DFT results

| crystal | system | method | remark | projectile nearest-neighbour distance after 37.1 fs [Å] | projectile nearest-neighbour distance after 40.1 fs [Å] | projectile nearest-neighbour distance after 99.8 fs [Å] | projectile nearest-neighbour distance after 196.9 fs [Å] | projectile nearest-neighbour distance after 258.3 fs [Å] | projectile nearest-neighbour distance after 351.9 fs [Å] |
|---|---|---|---|---|---|---|---|---|---|
| α-quartz SiO2(0001) with 9.7 geminal silanols per nm², after adding 2.8 HF per nm² | one impact of a neutral 25 eV Ar atom, incident along the normal, aimed at a point 0.1 Å from the highest Si atom, on a line that passes 1.57 Å from H 1.6 Å above the top and 1.78 Å from O 1.6 Å above the top, slab at 0 K, depths below the host's highest atom, negative above it | r2SCAN molecular dynamics | one trajectory, not a mean | 1.81 | 1.89 | 2.54 | 2.60 | 2.74 | 3.36 |